Simulation summary

SevenNet-l3i5 (machine-learned potential) gives a (1 0 0) slab of ordered Hf<sub>0.5</sub>Ti<sub>0.5</sub>S<sub>2</sub> [#4] (11.6 Å thick film) a surface energy σ of 0.4 J m⁻². HSE06 hybrid DFT gives AlInB<sub>4</sub>N<sub>6</sub> [#156] a calculated largest spacing between adjacent energy levels near the Fermi level of 1.241 eV and a calculated E<sub>LUMO</sub> − E<sub>HOMO</sub> of 1.241 eV. HSE06 hybrid DFT predicts that substitutional Nb on the Cu site in stannite ZnCu<sub>2</sub>GeSe<sub>4</sub> [#121] (1 in every 8 substituted) has a substitutional energy of 2.1 eV. HSE06 hybrid DFT gives a (10-11) slab of AgPd<sub>2</sub>Y<sub>4</sub> [#166] (8.4 Å thick film) a N(E) within ~0.2 eV of E<sub>F</sub> of 0.707 states/eV per atom.